Simulation summary

At the r²SCAN level, Mn2ScB2 (space group I4/mmm) shows a net magnetic moment μ of 0.00 μ_B/atom.
According to r2SCAN+rVV10, Tm2H2BrCl3 (space group P3m1) has a valence-band separation E_v1 − E_v2 of 0.30 eV.
According to r2SCAN+rVV10, ZnO2Cl2 (space group P-1) has a shortest O–O distance of 1.21 Å and a nearest-neighbour Zn–Cl distance of 2.45 Å.
According to r2SCAN+rVV10, Ac6LiSi2S14 (space group P3) has an E_f of -2.01 eV per atom.